DFT results

magnesium tetraboride (space group Pnma, no. 62), (001) surface plane, 7.4 Å film / r²SCAN / ionization potential (IP): 3.68 eV
ScSe2, neutral Se vacancy (4-fold site) in a sheet, 36-atom cell / r²SCAN+D3(BJ) / ionization potential (IP): 6.17 eV